DFT results

compound	symmetry	functional	calculated band gap E$_{g}$ [eV]
TeS	P1	PBEsol	0.58